Computed values

compound & space group & theory & remark & top zone-centre optical mode [cm^-1] \\
\hline
AgAlAuY & F-43m & WC & without LO-TO splitting & 211 \\